Computed values

* willemite-II Si3N4: HSEsol calculated widest gap in the density of states around EF 5.421 eV, calculated E_LUMO − E_HOMO 5.421 eV; vs experiment: Si3N4 (amorphous): band gap 5.0 eV (approximate value)